{"compound": "Ba2ZrSnO6", "space_group": "Fm-3m, no. 225", "method": "RPA@r²SCAN", "formation energy [eV per atom]": -3.09}
{"compound": "HfRuRh2B", "space_group": "P4/mmm, no. 123", "method": "MACE-MPA-0 (machine-learned potential)", "formation energy [eV per atom]": -0.69}
{"compound": "SrCaTi2N4", "space_group": "P4mm, no. 99", "method": "DFT-r2SCAN", "formation energy [eV per atom]": -1.65}
{"compound": "CaAl2Ga2O7", "space_group": "P-1, no. 2", "method": "DFT-PBEsol", "formation energy [eV per atom]": -2.61}
{"compound": "VMoIrRh", "space_group": "Pmmm, no. 47", "method": "PET-OMat-S (machine-learned potential)", "formation energy [eV per atom]": -0.34}
{"compound": "InGa2AlP4", "space_group": "Pm, no. 6", "method": "vdW-DF2", "formation energy [eV per atom]": -0.46}
{"compound": "NaAuS3", "space_group": "C2/c, no. 15", "method": "DFT-HSE06", "formation energy [eV per atom]": -0.40}
{"compound": "Li2AgBiS4", "space_group": "I-42m", "method": "PBEsol+D3(BJ)", "formation energy [eV per atom]": -0.57}
{"compound": "SrCdF4", "space_group": "I4_1/a, no. 88", "method": "vdW-DF2", "formation energy [eV per atom]": -3.34}
{"compound": "Hf3TiCN3", "space_group": "Pm-3m, no. 221", "method": "OFR2", "formation energy [eV per atom]": -1.78}
{"compound": "AsSeCl", "space_group": "P2_1/m, no. 11", "method": "rVV10", "formation energy [eV per atom]": -0.46}
{"compound": "TiSnS2Se2", "space_group": "Pm", "method": "TM", "remark": "doubtful: it includes the strain energy of another functional's geometry", "formation energy [eV per atom]": -0.84}
{"compound": "CaN6", "space_group": "P2_1/m, no. 11", "method": "SCAN+rVV10", "formation energy [eV per atom]": -0.27, "experimental value": "CaN6 (Fddd): formation enthalpy = 3.5 kcal/mol (298 K)"}
{"compound": "Li2NbAsO6", "space_group": "R-3", "method": "DFT-r2SCAN", "formation energy [eV per atom]": -2.19}
{"compound": "CsOsF6 (caesium hexafluoroosmate(V))", "space_group": "R-3m, no. 166", "method": "TM", "formation energy [eV per atom]": -2.18}
{"compound": "RbZn2BO3Cl2", "space_group": "R32, no. 155", "method": "SevenNet-0 (machine-learned potential)", "formation energy [eV per atom]": -1.90}
{"compound": "LiCuGa2S4", "space_group": "I-4", "method": "DFT-r2SCAN", "formation energy [eV per atom]": -0.97}
{"compound": "Ba2SrNBi", "space_group": "P4/mmm, no. 123", "method": "DFT-r2SCAN", "formation energy [eV per atom]": -0.99}
{"compound": "La2Rh4NiPtB2", "space_group": "I4/mmm, no. 139", "method": "SevenNet-l3i5 (machine-learned potential)", "formation energy [eV per atom]": -0.68}
{"compound": "CrFe4Pt", "space_group": "F-43m, no. 216", "method": "DFT-HSE06", "formation energy [eV per atom]": 0.01}
{"compound": "Ti5Pt3", "space_group": "P-4m2", "method": "DFT-HSE06", "remark": "doubtful: it includes the strain energy of another functional's geometry", "formation energy [eV per atom]": -0.91}
{"compound": "TaMoW6", "space_group": "P4/mmm", "method": "mBEEF", "formation energy [eV per atom]": -0.06}
{"compound": "Ca2Au3", "space_group": "P-3m1, no. 164", "method": "DFT-r2SCAN", "formation energy [eV per atom]": -0.66}
{"compound": "A15 Mo3Ge", "method": "DFT-PBEsol", "formation energy [eV per atom]": -0.20, "experimental value": "formation enthalpy = -21 kJ/mol"}